Calculated properties

KGeH3 (P21/m)
functional: N12-SX
calculated energy gap: 3.23 eV

Zn4Cd2MgS7 (Cm, monoclinic)
functional: AK13
calculated width of the largest electronic gap close to EF: 3.466 eV
calculated energy separation between the highest filled and lowest empty states: 3.466 eV